Simulation summary

r2SCAN run on Si (Fd-3m), in compression along [110], other stresses relaxed finished: shortest Si-Si distance (among the unstrained crystal's neighbours, at the highest stress) = 2.28 Å, longest Si-Si distance (among the unstrained crystal's neighbours, at the highest stress) = 2.33 Å